{"formula": "MgY2Zn2Cd2", "sg": "P-1", "xc": "SG4", "calculated band gap Eg [eV]": 0.00}
{"formula": "RuNb7", "sg": "I4/mmm", "xc": "r2SCAN+SOC", "calculated band gap Eg [eV]": 0.00}
{"formula": "BiAgRb2F6", "sg": "Fm-3m", "case": "cell parameters taken from Rb2AgYF6", "xc": "HSE06", "calculated band gap Eg [eV]": 4.01}
{"formula": "PtPd2C2", "sg": "C2", "case": "-3% (010) biaxial strain", "xc": "optB88-vdW", "calculated band gap Eg [eV]": 0.00}
{"formula": "SrIr2In9", "sg": "P6/mmm", "case": "+2.4% biaxial strain in the (11-20) plane", "xc": "r²SCAN", "calculated band gap Eg [eV]": 0.00}
{"formula": "C3BrN", "sg": "P21/m", "case": "P = 2 GPa", "xc": "rev-vdW-DF2", "calculated band gap Eg [eV]": 2.95}
{"formula": "ordered Cs2Tl2Te2Se0.5S0.5", "sg": "P-1", "xc": "LDA", "calculated band gap Eg [eV]": 0.00}
{"formula": "TaAg2Al2Ge", "sg": "I4/mmm", "xc": "HISS+SOC", "calculated band gap Eg [eV]": 0.00}